Computed values

Crystal	Symmetry	Theory	Bulk elastic modulus [GPa]
BiSc3Se4S2	No. 11	PET-OMat-S (machine-learned potential)	54
Cd4SeTeS2	No. 38	GGA-PBEsol	53